Calculated properties

With transition-state theory on HSE06-D3(BJ)//r²SCAN+rVV10 with a ωB97M-V cluster correction, we obtain for the reaction GeCl4(g) → GeCl3* + Cl* (dissociative adsorption) at two bonded surface atoms (bare Si and bare Si) on otherwise H-saturated Si(110) (in-plane supercell area 1.25 nm²) (remark: r2SCAN+rVV10 missed its lab check on barriers) a log10 of the rate coefficient in s⁻¹ for crossing the barrier out of the adsorbed state at 800 °C of 11.4 and a log10 of the rate coefficient in s⁻¹ for crossing the barrier out of the adsorbed state at 1000 °C of 11.5. Calculations on the reaction O-H* + O-ZnMe* → (O)2Zn* + CH4 (later ligand exchange; following O-H* + ZnMe2 → O-ZnMe* + CH4; the grafted Zn is bonded to one O of the surface) on amorphous SiO2 surface with an OH density of 4.1 nm⁻² (in-plane supercell area 1.45 nm²) with transition-state theory on ωB97M-V//r²SCAN+rVV10 (remark: r2SCAN+rVV10 missed its lab check on barriers; may be largely strain; one patch of a glass that a learned potential made) yield a lg(k/s⁻¹) at 100 °C of -4.9, a lg(k/s⁻¹) at 200 °C of -1.3, a lg(k/s⁻¹) at 300 °C of 1.0 and a lg(k/s⁻¹) at 400 °C of 2.6. Calculations on the reaction Si2H6(g) → Si2H5* + H* (dissociative adsorption) at the two atoms of one dimer (bare Si and bare Si) on clean Si(001)-2×1 with a single Ge atom at the nearest non-bonded equivalent surface site (in-plane supercell area 2.36 nm²) with transition-state theory on HSE06-D3(BJ)//r²SCAN+rVV10 (remark: r2SCAN+rVV10 missed its lab check on barriers) yield a log10 of the rate coefficient in s⁻¹ for crossing the barrier out of the adsorbed state at 1000 °C of 10.6.